Simulation summary

La2GeBr2 [P-3m1, trigonal] by r²SCAN+rVV10 shifted to the HSE06 gap -> index of refraction at 589 nm for light polarized perpendicular to the c-axis 2.43, refractive index along the c axis at 589 nm 3.28
bismuth scandate (BiScO3) [Pnma, orthorhombic] by r²SCAN shifted to the HSE06 gap -> n (E ∥ a, λ = 589 nm) 2.44, index of refraction along b at a wavelength of 589 nm 2.46, refractive index along the c axis at 589 nm 2.50
ZrSnSi2O7 [C2, monoclinic] by r²SCAN shifted to the HSE06 gap -> 589 nm refractive index for polarization 21° off the c-axis 1.95, index of refraction along b at a wavelength of 589 nm 2.00, refractive index n at 11° from [100] (λ = 589 nm) 2.06
Cs3FeO4 [Imm2, orthorhombic] by r²SCAN+U shifted to the HSE06 gap -> n (E ∥ a, λ = 589 nm) 1.88, index of refraction along b at a wavelength of 589 nm 2.02, refractive index along the c axis at 589 nm 1.87
CaFeSn(PO4)3 [R3c, rhombohedral] by r²SCAN+U shifted to the HSE06 gap -> index of refraction at 589 nm for light polarized perpendicular to the c-axis 1.69, refractive index along the c axis at 589 nm 1.71
ScVIr2Sb2 [Pmn21, orthorhombic] by r²SCAN shifted to the HSE06 gap -> n (E ∥ a, λ = 589 nm) 5.70, index of refraction along b at a wavelength of 589 nm 5.37, refractive index along the c axis at 589 nm 5.56
C20H20Cl2MnN4O2 [P-1, triclinic] by r²SCAN+rVV10 shifted to the HSE06 gap -> n (E ∥ a, λ = 589 nm) 1.59, refractive index for 589 nm light polarised at an angle of 44° to the b-axis 1.88, 589 nm refractive index for polarization 40° off the c-axis 2.03
Ba5In4Sb6 [Pmmn] by r²SCAN+rVV10 shifted to the HSE06 gap -> n (E ∥ a, λ = 589 nm) 4.52, index of refraction along b at a wavelength of 589 nm 3.51, refractive index along the c axis at 589 nm 4.61
BaSrCd2O2S2 [P3m1] by r²SCAN shifted to the HSE06 gap -> index of refraction at 589 nm for light polarized perpendicular to the c-axis 2.23, refractive index along the c axis at 589 nm 2.11
α-bismuth monoiodide [C2/m, monoclinic] by r²SCAN+rVV10 shifted to the HSE06 gap -> refractive index n at 8° from [100] (λ = 589 nm) 3.65, index of refraction along b at a wavelength of 589 nm 3.88, refractive index approximately perpendicular to (001) at a wavelength of 589 nm 4.00
K4Ta2O7 [C2/m, monoclinic] by r²SCAN shifted to the HSE06 gap -> 589 nm refractive index for polarization 41° off the c-axis 1.64, index of refraction along b at a wavelength of 589 nm 1.71, refractive index n at 31° from [100] (λ = 589 nm) 1.71
FrFeF6 [R-3m, rhombohedral] by r²SCAN+U shifted to the HSE06 gap -> index of refraction at 589 nm for light polarized perpendicular to the c-axis 1.76, refractive index along the c axis at 589 nm 1.75
Ag2NiGaF7 weberite by r²SCAN+U shifted to the HSE06 gap -> n (E ∥ a, λ = 589 nm) 1.60, index of refraction along b at a wavelength of 589 nm 1.59, refractive index along the c axis at 589 nm 1.59
CsRb2NbTe4 [I-42m, tetragonal] by r²SCAN+rVV10 shifted to the HSE06 gap -> index of refraction at 589 nm for light polarized perpendicular to the c-axis 2.92, refractive index along the c axis at 589 nm 2.87
LiBF4·H2O [Pnna] by r²SCAN shifted to the HSE06 gap -> n (E ∥ a, λ = 589 nm) 1.37, index of refraction along b at a wavelength of 589 nm 1.35, refractive index along the c axis at 589 nm 1.37
Zn2NiV3O8 [C2, monoclinic] by r²SCAN+U shifted to the HSE06 gap -> refractive index approximately perpendicular to (001) at a wavelength of 589 nm 2.36, index of refraction along b at a wavelength of 589 nm 3.07, refractive index n at 3° from [100] (λ = 589 nm) 5.26
KCoP3O9 [P-6c2] by r²SCAN+U shifted to the HSE06 gap -> index of refraction at 589 nm for light polarized perpendicular to the c-axis 1.58, refractive index along the c axis at 589 nm 1.61
NaLaTe2O8 [I-4] by r²SCAN shifted to the HSE06 gap -> index of refraction at 589 nm for light polarized perpendicular to the c-axis 1.93, refractive index along the c axis at 589 nm 1.90
ilmenite-type MgGeO3 [R-3] by r²SCAN shifted to the HSE06 gap -> index of refraction at 589 nm for light polarized perpendicular to the c-axis 1.83, refractive index along the c axis at 589 nm 1.79; vs lab value: MgGeO3 (phase not stated): refractive index = 1.759 (at 589 nm, greatest principal value)
Ba3Pr2UAs6 [C2/m, monoclinic] by r²SCAN+rVV10 shifted to the HSE06 gap -> refractive index n at 12° from [100] (λ = 589 nm) 3.42, index of refraction along b at a wavelength of 589 nm 3.77, 589 nm refractive index for polarization 31° off the c-axis 3.41
Na2Li2TcO4 [C2/m, monoclinic] by r²SCAN shifted to the HSE06 gap -> refractive index n at 23° from [100] (λ = 589 nm) 1.83, refractive index for 589 nm light polarised at an angle of 3° to the b-axis 2.01, 589 nm refractive index for polarization 61° off the c-axis 2.02
C24H34Cl2N4NiO4P2S4 [P-1, triclinic] by r²SCAN+rVV10 shifted to the HSE06 gap -> refractive index for 589 nm light polarised at an angle of 49° to the b-axis 1.59, refractive index for 589 nm light polarised at an angle of 42° to the b-axis 1.72, refractive index n at 37° from [100] (λ = 589 nm) 1.85
ScNpO4(OH)2 [P-1, triclinic] by r²SCAN shifted to the HSE06 gap -> refractive index for 589 nm light polarised at an angle of 56° to the b-axis 1.88, refractive index n at 23° from [100] (λ = 589 nm) 2.20, 589 nm refractive index for polarization 13° off the c-axis 2.22
TiSn2O6 [P42/mnm, tetragonal] by r²SCAN shifted to the HSE06 gap -> index of refraction at 589 nm for light polarized perpendicular to the c-axis 2.09, refractive index along the c axis at 589 nm 2.22
Ba2LaPaAs4 [P2/m, monoclinic] by r²SCAN shifted to the HSE06 gap+SOC -> 589 nm refractive index for polarization 8° off the c-axis 3.21, index of refraction along b at a wavelength of 589 nm 3.29, refractive index at 589 nm nearly normal to the bc plane 3.34
MgSbAsO6 [P-31c, trigonal] by r²SCAN shifted to the HSE06 gap -> index of refraction at 589 nm for light polarized perpendicular to the c-axis 1.90, refractive index along the c axis at 589 nm 1.81
BaRuPoO6 [P312] by r²SCAN shifted to the HSE06 gap -> index of refraction at 589 nm for light polarized perpendicular to the c-axis 1.64, refractive index along the c axis at 589 nm 2.36
C6H8N2O6 [P-1, triclinic] by r²SCAN+rVV10 shifted to the HSE06 gap -> 589 nm refractive index for polarization 26° off the c-axis 1.44, n(589 nm, E nearly ⊥ ac) 1.82, refractive index n at 31° from [100] (λ = 589 nm) 1.83
AuPS2 [Cm, monoclinic] by r²SCAN+rVV10 shifted to the HSE06 gap -> index of refraction along b at a wavelength of 589 nm 3.86, refractive index n at 48° from [100] (λ = 589 nm) 3.21, 589 nm refractive index for polarization 34° off the c-axis 4.61
ZrTa(PO4)3 [R3c, rhombohedral] by r²SCAN shifted to the HSE06 gap -> index of refraction at 589 nm for light polarized perpendicular to the c-axis 1.72, refractive index along the c axis at 589 nm 1.71
Li2RaMg(PO4)2 [P-3, trigonal] by r²SCAN shifted to the HSE06 gap -> index of refraction at 589 nm for light polarized perpendicular to the c-axis 1.64, refractive index along the c axis at 589 nm 1.66
KFeCr2O8 [C2/m, monoclinic] by r²SCAN+U shifted to the HSE06 gap -> 589 nm refractive index for polarization 41° off the c-axis 2.18, refractive index n at 36° from [100] (λ = 589 nm) 2.20, index of refraction along b at a wavelength of 589 nm 2.26